First-principles data

formula, symmetry, system, functional, remark, result, experiment
LiY₃SiSe₆S, "P6₃, No. 173", -, HSE06, -, calculated band gap 2.77 eV, -
Sc2Zr2MoTc7, R3m, -, PBEsol, -, logarithmic mean energy of the phonons that couple 15.5 meV; London penetration depth without defects 66 nm; coherence length without defects 16 nm; spread of the superconducting gap over the Fermi surface 35 %; product of λ and the phonons' mean square energy 358 meV², -
GeSi2N4, Fd-3m, pair: Ge Si, "PET-MAD scaled to r2SCAN, in a cluster expansion on structures that the potential relaxed and DFT didn't", or higher, "temperature of full disorder by a learned potential's cluster expansion, scaled to DFT 4000 K", -
NbS₂Cl₂, "C2/m, No. 12", "temperature: 300, bands: hse06, carriers: electrons, doping: 19", derived from HSE06 and from r2SCAN's bands fitted to HSE06's (with spin-orbit coupling), -, calculated band gap with spin-orbit coupling 2.31 eV, "band gap 1.89 eV (single crystal, 298 K, indirect, optical absorption)"
SrThN₂, "R3̄m, No. 166", -, r2SCAN+rVV10, without LO-TO splitting, highest zone-center phonon 503 cm-1, -
Zn₃TeO₆, "R3, No. 146", -, "a calculation of effective masses (r2SCAN on HSE06's structure, without spin-orbit coupling)", -, "hole mass in the lightest direction 2.91 mₑ; hole mass in the heaviest direction 7.17 mₑ; holes' distance to the next band at their edge 0.10 eV; least vertical distance from the electrons' band to the next, near its edge, in r2SCAN 4.28 eV; holes' least distance to the next band, among the states near their edge 0.00 eV", -
SrGa₄O₇, "C2/c, No. 15", -, "an optimally tuned hybrid (PBE-based, with a spin-orbit correction)", -, "calculated excess of the least direct gap over the band gap, by the optimally tuned hybrid 0.00 eV", -
SrCd₂As₂, "P3̄m1, No. 164", -, "r2SCAN, of the electrons alone, at long wavelengths", -, refractive index 3.370; birefringence 0.243, -
K₂UTiO₆, "C2/m, No. 12", -, r2SCAN, -, density 5.55 g/cm³; cohesive energy 5.89 eV/atom, -
Ti2InN, P63/mmc, -, r2SCAN+rVV10, -, formation energy -1.26 eV/atom, -
BaN₂, "P4₂/mnm, No. 136", -, r2SCAN+D3, -, magnetic moment 0.27 μB/atom, -
Tl₂SrO₂, "P3̄m1, No. 164", -, "an optimally tuned hybrid (PBE-based, with a spin-orbit correction)", -, "calculated excess of the least direct gap over the band gap, by the optimally tuned hybrid 0.14 eV", -
MnSbS₂Cl, "Pnma, No. 62", -, r2SCAN+rVV10, -, magnetic moment 0.00 μB/atom, -
SrCO3, Ama2, -, r2SCAN, -, magnetic moment 0.00 μB/atom, -
Bi₂O₂S, "Cmce, No. 64", -, HSE06, -, calculated least direct gap 1.92 eV, -
Pd(NH₂)₂, "Immm, No. 71", -, optB86b-vdW, -, magnetic moment 0.00 μB/atom, -
LiAgAl₂, "P4/mmm, No. 123", -, isotropic Eliashberg theory in PBEsol, -, superconducting temperature by isotropic Eliashberg theory 0.2 K, -
PbBiAsTe, "P4/mmm, No. 123", -, vdW-DF3-opt2, -, formation energy -0.09 eV/atom, -
PbTiO₃, "R3m, No. 160", -, HSE06, -, calculated least direct gap 3.48 eV, -
Th₂N₂S, "P3̄m1, No. 164", -, HSE06, -, calculated band gap 2.40 eV, -
PtZnSn, "F4̄3m, No. 216", -, r2SCAN+rVV10, -, formation energy -0.48 eV/atom, -
inverse spinel Zn₂SnO₄, "Imma, No. 74", -, HSE06, -, calculated least direct gap 2.82 eV, -
Ca₂Ni₂CN, "P4/mmm, No. 123", -, r2SCAN+rVV10, -, magnetic moment 0.00 μB/atom, -
CaB2O2S2, R-3, -, "r2SCAN, on the structure from r2SCAN, of the electrons alone, at long wavelengths", -, refractive index in r2SCAN 1.824; birefringence in r2SCAN 0.165, -
Zr₃Te₂, "I4/mmm, No. 139", -, r2SCAN+rVV10, -, highest plasma frequency of any direction 3.55 eV; difference between the highest and the lowest plasma frequency 2.39 eV, -
SrCoO2, Fmmm, -, r2SCAN, -, density 5.63 g/cm³; energy above competing phases 37 meV/atom; cohesive energy 5.11 eV/atom, -
IrBe₂Si, "Pmmn, No. 59", -, r2SCAN, -, formation energy -0.36 eV/atom, -
Li₂RhH₃, "Immm, No. 71", -, isotropic Eliashberg theory in PBEsol, -, superconducting temperature by isotropic Eliashberg theory 0.1 K, -
LiCu3Zn2, P-3m1, -, r2SCAN, -, volume 12.2 Å³/atom, -
LuPdCd, "P6̄2m, No. 189", -, PBE, -, formation energy -0.66 eV/atom, -
SrAu₄Zn, "Cmmm, No. 65", -, r2SCAN+rVV10, -, volume 20.2 Å³/atom, -
LiCa₂SiN₃, "C2/m, No. 12", -, r2SCAN, -, volume 12.5 Å³/atom, -